Q: What does HSE06 give for FeSi (Pm-3m) (+2% biaxial strain in the (111) plane)?
A: The density of states within about 0.2 eV of the Fermi level is 0.052 states/eV per atom, the energy relative to the unstrained cell is 8.862 meV/atom and the mean in-plane stress, positive in tension is 7.129 GPa.

Task: estimate the PBEsol result for Mg3Pt2Au (P4/mmm) (+1.5% biaxial strain in the (110) plane).
Answer: density of states within about 0.2 eV of the Fermi level 0.247 states/eV per atom, energy relative to the unstrained cell 3.904 meV/atom and mean in-plane stress, positive in tension 2.494 GPa